## C49 zirconium disilicide, (001) face, 3.7 Å film
PBEsol results
surface energy σ: 1.8 J m-2

## InGaPAs (space group R3m)
WC results
theoretical ε(lowest unoccupied) − ε(highest occupied): 0.099 eV